Computed values

compound  case  functional  remark  result
amorphous SiO2 with 4.1 OH per nm², carrying the product of O-H* + Ru(acac)2(CO)2 → O-Ru(acac)(CO)2* + Hacac  H2 adsorbed, in-plane cell area 1.45 nm²  transition-state theory on optB88-vdW//r2SCAN+rVV10  not checked against measurements; one patch of a glass that a learned potential made; the precursor's own reaction is doubtful; the slab has a lower form  E_a(molecular desorption, 250 °C) in the Arrhenius rate law 0.54 eV; log10[k_des,mol (s⁻¹)] at 150 °C 9.1; log10[k_des,mol (s⁻¹)] at 250 °C 10.3; log10[k_des,mol (s⁻¹)] at 350 °C 11.1; log10[k_des,mol (s⁻¹)] at 450 °C 11.7
bare TiN(100)  H2O adsorbed on a full inhibitor layer of butanal (bound by butanal → C4H7O* + ½ H2; 5.6 per nm²), 1.78 nm² cell  transition-state theory on rev-vdW-DF2//r2SCAN+rVV10  r2SCAN+rVV10 missed its lab check on layers' densities and losses; includes a rearrangement of the surface  E_a(molecular desorption, 250 °C) in the Arrhenius rate law 0.91 eV; log10[k_des,mol (s⁻¹)] at 150 °C 6.2; log10[k_des,mol (s⁻¹)] at 250 °C 8.3; log10[k_des,mol (s⁻¹)] at 350 °C 9.6; log10[k_des,mol (s⁻¹)] at 450 °C 10.6
wurtzite CoO(0001) with 5.7 bridging OH per nm² (a model of cobalt's native oxide)  Mo(C6H6)2 adsorbed, 1.40 nm² cell  transition-state theory on optB88-vdW//r2SCAN+rVV10  not checked against measurements; a structure isn't fully relaxed; this method nearly closes the oxide's gap  E_a(molecular desorption, 250 °C) in the Arrhenius rate law 0.76 eV; log10[k_des,mol (s⁻¹)] at 150 °C 7.4; log10[k_des,mol (s⁻¹)] at 250 °C 9.2; log10[k_des,mol (s⁻¹)] at 350 °C 10.4; log10[k_des,mol (s⁻¹)] at 450 °C 11.2
O-precovered Mo(110) (θ = 0.5 ML, threefold hollows, 2×1 structure)  bis(cyclopentadienyl)ruthenium adsorbed, in-plane cell area 1.12 nm²  transition-state theory on r2SCAN+rVV10  not checked against measurements  E_a(molecular desorption, 250 °C) in the Arrhenius rate law 0.73 eV; log10(ν_des / s⁻¹) for desorption of the intact molecule at 250 °C 16.2; log10[k_des,mol (s⁻¹)] at 150 °C 7.4; log10[k_des,mol (s⁻¹)] at 250 °C 9.1; log10[k_des,mol (s⁻¹)] at 350 °C 10.2; log10[k_des,mol (s⁻¹)] at 450 °C 11.0